{"formula": "Mg5Rh6Bi", "case": "(010) film, about 13 Å thick ({110} on the underlying cubic axes)", "xc": "HSEsol", "computed electronic band gap [eV]": 0.0}
{"formula": "Sn₃Ge₇Si₆", "sg": "R3m, no. 160", "case": "neutral Si vacancy (VSi) (site 1 of 6), 48-atom cell, from the pure elements", "xc": "DFT-PBEsol", "remark": "doubtful: it relaxed to a cell whose proportions differ from the given one's by over 8%", "formation enthalpy [eV]": 2.4}
{"formula": "LaAu3As2", "sg": "P-1", "case": "Zr substituting for La, 1 in 4", "xc": "BEEF-vdW", "electronic density of states near the Fermi level (within about 0.4 eV) [states/eV per atom]": 0.286}
{"formula": "Gd2O3", "case": "(0001) film, about 12 Å thick, with S for the outermost O", "xc": "LDA (VWN)", "net spin moment [μ_B/atom]": 2.8}
{"formula": "Rb₂MgClBr₃", "sg": "Immm, no. 71", "case": "(100) slab, 12.5 Å film", "xc": "MS-B86bl", "remark": "doubtful: it includes the strain energy of another functional's geometry", "surface energy [J/m^2]": 0.1}
{"formula": "Ti4Pt4AlInSb2", "sg": "I-4", "xc": "MS0", "E_form [eV atom⁻¹]": -1.0}
{"formula": "Ba4CeMn3O12", "sg": "R-3m", "case": "F substituting for O (6-fold site), 1 in 36", "xc": "DFT-PBEsol", "remark": "not the ground state", "a-axis length [Å]": 5.758, "lattice parameter c [Å]": 28.59, "average bond length at the dopant site (2 nearest neighbors) [Å]": 2.117, "ΔV/V (per-atom volumes) [%]": -0.077}
{"formula": "BaScAgS₂Se", "sg": "Cmcm, no. 63", "case": "(110) slab, 7.7 Å film", "xc": "DFT-PBEsol", "surface energy [J/m^2]": 0.5}
{"formula": "ullmannite-type IrSbSe", "case": "(001) slab, 12.4 Å film", "xc": "vdW-DF-cx", "EA [eV]": 4.6}
{"formula": "Ba2NiTe4O10Cl2", "sg": "P-1", "case": "neutral Te vacancy (3-fold site), 38-atom cell", "xc": "DFT-PBEsol", "remark": "doubtful", "computed width of the largest electronic gap close to EF [eV]": 1.299}
{"formula": "YbMgGe", "sg": "Pnma, no. 62", "xc": "DFT-r2SCAN", "a-axis length [Å]": 7.300, "b [Å]": 4.364, "lattice parameter c [Å]": 8.397}
{"formula": "Pb2SeTe", "sg": "Pmn21", "case": "(110) surface, 12.6 Å film", "xc": "MS2", "IP [eV]": 4.7}
{"formula": "AgInSe2O8", "sg": "C2/m", "case": "F substituting for O (site 2 of 3), 1 in 32", "xc": "DFT-PBEsol", "computed width of the largest electronic gap close to EF [eV]": 0.833, "computed E_gap (HOMO-LUMO) [eV]": 0.000}
{"formula": "Sb₂S₂Se", "sg": "C2/m, no. 12", "case": "Cl substituting for S (ClS) (3-fold site), 1 in 12", "xc": "SevenNet-l3i5 (machine-learned potential)", "remark": "doubtful: it includes the strain energy of another functional's geometry", "ΔE_sub [eV]": -0.6}
{"formula": "CaY2As2", "sg": "P4/mbm", "xc": "vdW-DF-cx", "electronic density of states near the Fermi level (within about 0.2 eV) [states/eV per atom]": 0.294}
{"formula": "RhAl₆Ge₂", "sg": "P-62m, no. 189", "case": "(10-10) slab, 17.5 Å film", "xc": "DFT-r2SCAN", "electronic density of states near the Fermi level (within about 0.2 eV) [states/eV per atom]": 0.222}
{"formula": "Ca₂Au₆Sb", "sg": "P-3m1, no. 164", "case": "(10-10) slab, 11.0 Å film", "xc": "r2SCAN+rVV10", "work function [eV]": 3.9}
{"formula": "Ge3Si", "sg": "P21/m", "case": "(001) surface, 13.0 Å film, hydrogen-capped", "xc": "DFT-r2SCAN", "EA [eV]": 3.7}
{"formula": "SrIn5", "sg": "F-43m", "case": "Cd substituting for In (6-fold site), 1 in 20", "xc": "DFT-r2SCAN", "remark": "doubtful", "electronic density of states near the Fermi level (within about 0.4 eV) [states/eV per atom]": 0.462}
{"formula": "CdHg₂S₂Se", "sg": "Cmc2₁, no. 36", "case": "(010) slab, 7.3 Å film", "xc": "DFT-PBEsol", "surface energy [J/m^2]": 0.2}
{"formula": "In₂PAs", "sg": "Pca2₁, no. 29", "case": "(100) slab, 10.9 Å film", "xc": "DFT-r2SCAN", "avg. NN distance rNN [Å]": 2.541, "film thickness measured between the outermost atomic centers [Å]": 9.614, "minimum distance between any two atoms [Å]": 2.466}
{"formula": "InGa₃Al₃Sb₇", "sg": "P1, no. 1", "case": "neutral Al vacancy (VAl) (site 3 of 3), 28-atom cell", "xc": "DFT-HSE06", "computed width of the largest electronic gap close to EF [eV]": 0.354, "computed E_gap (HOMO-LUMO) [eV]": 0.000}
{"formula": "FeCoPt₂", "sg": "Cm, no. 8", "case": "neutral Pt vacancy (VPt) (next to 4 Co, 3 Fe and 5 Pt), 36-atom cell", "xc": "DFT-PBEsol", "mean radial displacement of the defect's first coordination shell (positive outward) [Å]": -0.048, "maximum atomic displacement in the host lattice [Å]": 0.086}
{"formula": "La2YLuO6", "sg": "P21/c", "case": "Sr substituting for La, 1 in 8", "xc": "DFT-PBEsol", "ΔE_sub [eV]": 3.5}
{"formula": "Ta₂WMn", "sg": "Fm-3m, no. 225", "case": "(110) slab, 6.6 Å film", "xc": "DFT-r2SCAN", "electronic density of states near the Fermi level (within about 0.2 eV) [states/eV per atom]": 0.927, "spin polarization near the Fermi level [%]": -13.79, "maximum atom-resolved spin moment [μ_B]": 3.621}
{"formula": "YScAgCu", "sg": "P4mm", "case": "neutral Ag-on-Y antisite, 32-atom cell, from the pure elements", "xc": "DFT-r2SCAN", "formation enthalpy [eV]": 0.7}
{"formula": "theta-TaN", "case": "Al substituting for Ta (AlTa), 1 in 18", "xc": "DFT-r2SCAN", "a-axis length [Å]": 2.932, "lattice parameter c [Å]": 2.875, "average bond length at the dopant site (6 nearest neighbors) [Å]": 2.225, "ΔV/V (per-atom volumes) [%]": -0.602}
{"formula": "Mg₅Pt₂", "sg": "C2/c, no. 15", "case": "(001) slab, 3.7 Å film", "xc": "r2SCAN+D3(BJ)+SOC", "remark": "doubtful: it includes the strain energy of another functional's geometry", "surface energy [J/m^2]": 1.3}
{"formula": "TiAl₇", "sg": "C2/m, no. 12", "case": "Ta substituting for Ti (TaTi), 1 in 9", "xc": "DFT-r2SCAN", "remark": "doubtful", "electronic density of states near the Fermi level (within about 0.4 eV) [states/eV per atom]": 0.457}
{"formula": "chalcopyrite AgAlTe₂", "case": "As substituting for Ag (AsAg), 1 in 8", "xc": "r2SCAN+D3(BJ)-ATM", "remark": "doubtful: it includes the strain energy of another functional's geometry", "ΔE_sub [eV]": 2.1}
{"formula": "H₆AlO₄I", "sg": "C2/c, no. 15", "case": "Se substituting for I (SeI), 1 in 4", "xc": "DFT-PBEsol", "ΔE_sub [eV]": 2.5}
{"formula": "FeSn₄", "sg": "P4/mcc, no. 124", "case": "(101) slab, 4.2 Å film", "xc": "DFT-HSE06", "remark": "doubtful", "work function [eV]": 4.2}